First-principles data

compound & space group & functional & mean Co Bader volume [Å^3] & mean Te Bader volume [Å^3] \\
\hline
Co$_3$Te$_4$ (cobalt telluride) & C2/m & r2SCAN & 12.2 & 26.6 \\